First-principles data

1. Al8P2As3Sb3 (Cm, #8), substitutional Se on the Sb site (Se_Sb) (site 1 of 3), 1 in 12: HSE06 calculated widest band gap in the vicinity of the Fermi level 1.487 eV, calculated gap between the highest occupied and lowest unoccupied levels 0.000 eV